Computed values

RPBE//rev-vdW-DF2 gives Br atom transfer from adsorbed SiBr₃I to the Si-terminated (112) surface of tetragonal WSi₂, leaving SiBr₂I* (remark: not checked against measurements; an adsorbate has partly split) a reaction energy (each species adsorbed separately) of -1.47 eV.

HSE06-D3(BJ)//r²SCAN+rVV10 with a CCSD(T) cluster correction gives the etch step (*Si)SiCl3 + *Si-Cl → *Si-*Si + SiCl4(g), where the two that stay were already bonded before the step (SiCl4 leaving, with a neighbour's Cl; once the site has reacted with 2 HCl) on mono-Cl-terminated Si(100)-(2×1) (one Cl bonded to each dimer atom) (1.18 nm² supercell) (remark: not checked against measurements; includes the strain of a crowded layer) a reaction energy (to the adsorbed products, before desorption) of 0.74 eV.

RPBE//r²SCAN+rVV10 predicts that the reaction HCl(g) → Cl(surface) + 1/2 H2(g) on TiN(111), with a full layer of O in the places of the next N, after adsorbing 6.5 Cl per nm² (0.93 nm² supercell) (remark: not checked against measurements; a rebuilt layer, which a real surface needn't reach) has a mean reaction energy (from zero up to this coverage) of -0.48 eV.

r²SCAN+rVV10 predicts that the reaction GeH4(g) → GeH3* + H* (dissociative adsorption; GeH3 goes to the Ge atom and H to the Ga atom) at the two atoms of one dimer (bare Ge and bare Ga) on clean Ge(001)-(2×1) surface (2.56 nm² supercell) has a Ge-Ge distance at the transition state (a bond that the reaction forms) of 2.89 Å, a H-Ga distance at the transition state (a bond that the reaction forms) of 1.65 Å, a Ge-H distance at the transition state (a bond that the reaction breaks) of 1.88 Å and a lower bound on the transition state's imaginary frequency of 382 cm-1.

PBE0-D3(BJ) gives gaseous Fe(CO)4(SMe2) a dipole moment of 4.90 D, a HOMO energy of -6.46 eV, a calculated HOMO-LUMO gap of 5.31 eV, a zero-point energy of 296.2 kJ/mol, a standard entropy at 298 K of 502 J/(mol K) and a harmonic wavenumber of the strongest infrared band of 2062 cm-1.

harmonic transition-state theory on optB88-vdW//rev-vdW-DF2 predicts that the conversion of adsorbed BH₃ and adsorbed fluorine into adsorbed BH₂ and adsorbed HF on Mo(111) (remark: the same calculation in rev-vdW-DF2 missed its lab check on barriers) has a log10 of the forward rate constant in s⁻¹ (200 °C, per site at unit coverages) of -1.3, a log10 of the forward rate constant in s⁻¹ (300 °C, per site at unit coverages) of 1.2, a log10 of the forward rate constant in s⁻¹ (400 °C, per site at unit coverages) of 3.0 and a log10 of the backward rate constant in s⁻¹ (300 °C, per site at unit coverages) of 12.5.

spin-polarized r²SCAN+rVV10 on geometries relaxed without spin predicts that a shorted capacitor of wurtzite Al0.67Sc0.33N (0001) between Hf(0001) electrodes (8 cation planes thick, ordered alloy with zigzag chains of the rarer cation, hcp Hf strained to fit the film, single domain) (remark: the same calculation in HSE06 missed its lab check; an interface reacted; a band edge is near the Fermi level in r2SCAN+rVV10, so carriers may spill into the film) has an electron barrier (interface that the polarization points away from) of 0.17 eV, an electron barrier (interface that the polarization points toward) of 0.85 eV, a hole barrier (interface that the polarization points away from) of 3.03 eV and a hole barrier (interface that the polarization points toward) of 2.35 eV.

HSE06 gives Au on Pt's site beside a vacancy of Se in free-standing monolayer 1T-PtSe2 (remark: such sites, shapes and spins missed their lab check) a distance from the Au atom to its nearest neighbour, Se (charge 0) of 2.49 Å, a Bader charge of the Au atom (charge 0) of 0.15 e, a distance from the Au atom to its nearest neighbour, Se (charge -1) of 2.47 Å and a Bader charge of the Au atom (charge -1) of 0.16 e.

r²SCAN+rVV10 predicts that BCl₃ on F-terminated monoclinic ZrO₂(1̄11), 18.0 F per nm² (non-dissociative adsorption, θ = 0.75 nm⁻²) (remark: the surface is metastable, as it has a lower form; a bond of the surface opens) has a shortest bond from adsorbate Cl to surface Zr of 2.67 Å, a shortest bond from adsorbate B to surface F of 1.40 Å and a largest change in B-Cl bond length on adsorption of 0.213 Å.

CCSD(T)//ωB97X-D3(BJ) predicts that the appearance of F⁺ from gaseous GeF₂(NH₂)₂ under electron impact (co-products: GeF(NH₂)₂ + 2 e⁻) (remark: not checked against measurements) has a thermochemical threshold energy at 0 K of 23.02 eV.

r2SCAN predicts that a Zn atom (bonded to 4 O; 2.83 Å from the defect) at interstitial H (charge +1; as a hydroxyl; nearest metals Zn at 2.3 Å, In at 2.5 Å, Zn at 2.8 Å, In at 2.9 Å and Zn at 3.1 Å) in InGaZnO₄ (amorphous, quench rate = 270 K/ps) (remark: such values missed their lab check; a learned potential made the glass) has a quadrupole coupling C_Q of ⁶⁷Zn of 26.4 MHz and a field-gradient asymmetry η of 0.73.

r2SCAN predicts that an ordered alloy with C substituting for 1 of 8 P atoms in indium(III) phosphide (F4̄3m) (modeled as electrically neutral In₈P₇C in a F4̄3m cell) has a mean lattice constant a (of the host's cell) of 5.800 Å and a volume change per C atom (from the pure host) of -21.9 Å³.